Computed values

Compound & Case & Method & Remark & Result \\
\hline
amorphous SiO₂ with 4.1 OH per 100 Å² of surface & triisobutylaluminium adsorbed, 1.45 nm² supercell & transition-state theory on rev-vdW-DF2//r2SCAN+rVV10 & not checked against measurements; one patch of a glass that a learned potential made; the slab has a lower form & Arrhenius parameter Ea of molecular desorption at 250 °C 1.22 eV; lg(k_des/s⁻¹), molecular desorption, T = 150 °C 4.9; lg(k_des/s⁻¹), molecular desorption, T = 250 °C 7.7; lg(k_des/s⁻¹), molecular desorption, T = 350 °C 9.6; lg(k_des/s⁻¹), molecular desorption, T = 450 °C 10.9 \\
bare Ru(0001) surface & RuO4 adsorbed on a full inhibitor layer of methanethiol (bound by MeSH → CH3S* + ½ H2; 6.3 per nm²), 1.57 nm² supercell & transition-state theory on rev-vdW-DF2//r2SCAN+rVV10 & not checked against measurements; the adsorbed precursor is ionized, so this holds only at about one per cell; with estimated vibrations & Arrhenius parameter Ea of molecular desorption at 250 °C 1.15 eV; lg(k_des/s⁻¹), molecular desorption, T = 150 °C 1.6; lg(k_des/s⁻¹), molecular desorption, T = 250 °C 4.3; lg(k_des/s⁻¹), molecular desorption, T = 350 °C 6.1 \\
NH₂/NH-terminated amorphous Si₃N₄ (4.3 NH₂/nm², 4.3 NH/nm²) & bis(ethylbenzene)molybdenum adsorbed on a full inhibitor layer of acetylacetone (enol) (bound by Hacac + NH2* → C5H7O2* + NH3; 3.4 per nm²), less one molecule per cell,, 1.16 nm² supercell & transition-state theory on r2SCAN+rVV10 & not checked against measurements; crowded by its periodic images; one patch of a glass that a learned potential made; the slab has a lower form; with estimated vibrations & Arrhenius parameter Ea of molecular desorption at 250 °C 0.83 eV; log10(ν_des / s⁻¹) for desorption of the intact molecule at 250 °C 18.4; lg(k_des/s⁻¹), molecular desorption, T = 150 °C 8.5; lg(k_des/s⁻¹), molecular desorption, T = 250 °C 10.5; lg(k_des/s⁻¹), molecular desorption, T = 350 °C 11.7 \\
amorphous HfO₂ with 6.7 OH per 100 Å² of surface & dichlorobis(cyclopentadienyl)hafnium adsorbed on a full inhibitor layer of butanethiol (bound by BuSH + OH* → C4H9S* + H2O; 3.3 per nm²), 1.19 nm² supercell & transition-state theory on HSE06-D3(BJ)//r2SCAN+rVV10 & not checked against measurements; one patch of a glass that a learned potential made; with estimated vibrations & Arrhenius parameter Ea of molecular desorption at 250 °C 0.80 eV; lg(k_des/s⁻¹), molecular desorption, T = 150 °C 8.1; lg(k_des/s⁻¹), molecular desorption, T = 250 °C 9.9; lg(k_des/s⁻¹), molecular desorption, T = 350 °C 11.2 \\
amorphous Al₂O₃ with 7.2 OH per 100 Å² of surface & Mo(CO)6 adsorbed on a full inhibitor layer of butyl(dimethylamino)dimethylsilane (bound by SiMe2(nBu)(NMe2) + H* → SiC6H15* + C2H7N; 2.7 per nm²), less one molecule per cell,, 1.11 nm² supercell & transition-state theory on HSE06-D3(BJ)//r2SCAN+rVV10 & not checked against measurements; one patch of a glass that a learned potential made; the reference layer relaxed to a lower form; the slab has a lower form; with estimated vibrations & Arrhenius parameter Ea of molecular desorption at 250 °C 0.43 eV; lg(k_des/s⁻¹), molecular desorption, T = 150 °C 11.3; lg(k_des/s⁻¹), molecular desorption, T = 250 °C 12.3; lg(k_des/s⁻¹), molecular desorption, T = 350 °C 12.9 \\
clean TiN(100) & MoCl5 adsorbed on a full inhibitor layer of butylphosphonic acid (bound by BuPO3H2 → PC4H10O3* + ½ H2; 5.6 per nm²), 1.78 nm² supercell & transition-state theory on optB88-vdW//r2SCAN+rVV10 & not checked against measurements; the adsorbed precursor is ionized, so this holds only at about one per cell; with estimated vibrations & Arrhenius parameter Ea of molecular desorption at 400 °C 1.07 eV; lg(k_des/s⁻¹), molecular desorption, T = 250 °C 6.5; lg(k_des/s⁻¹), molecular desorption, T = 400 °C 8.8; lg(k_des/s⁻¹), molecular desorption, T = 550 °C 10.3 \\
bare Mo(110) & tricarbonyl(trimethylenemethane)ruthenium adsorbed on a full inhibitor layer of acetic acid (bound by AcOH → C2H3O* + O* + ½ H2; 3.9 per nm²), less one molecule per cell,, 1.54 nm² cell & transition-state theory on r2SCAN+rVV10 & not checked against measurements; it binds more strongly between the inhibitors; rates may be too high at low temperature; with estimated vibrations & Arrhenius parameter Ea of molecular desorption at 250 °C 0.88 eV; log10(ν_des / s⁻¹) for desorption of the intact molecule at 250 °C 20.0; lg(k_des/s⁻¹), molecular desorption, T = 150 °C 9.5; lg(k_des/s⁻¹), molecular desorption, T = 250 °C 11.5; lg(k_des/s⁻¹), molecular desorption, T = 350 °C 12.9 \\
bare Cu(111) & MoO2Cl2 adsorbed on a full inhibitor layer of ethanol (bound by EtOH → C2H5O* + ½ H2; 4.7 per nm²), less one molecule per cell,, 1.48 nm² cell & transition-state theory on optB88-vdW//r2SCAN+rVV10 & not checked against measurements; a better pose may have been missed; the inhibitors move aside, over an unknown barrier; with estimated vibrations & Arrhenius parameter Ea of molecular desorption at 400 °C 1.33 eV; lg(k_des/s⁻¹), molecular desorption, T = 250 °C 4.6; lg(k_des/s⁻¹), molecular desorption, T = 400 °C 7.5; lg(k_des/s⁻¹), molecular desorption, T = 550 °C 9.3 \\